{"formula": "RuAl (ruthenium aluminide)", "sg": "Pm3̄m, no. 221", "case": "F bound to the Al vacancy", "xc": "PBEsol on rescaled r²SCAN geometries", "remark": "not checked against measurements; the lone vacancy reconstructs, with one Ru atom moved from its own site to a site of Al", "log10 of the vacancies per host atom needed to trap half of the F (100 °C)": -43.7, "log10 of the vacancies per host atom needed to trap half of the F (400 °C)": -24.4, "log10 of the vacancies per host atom needed to trap half of the F (800 °C)": -15.4}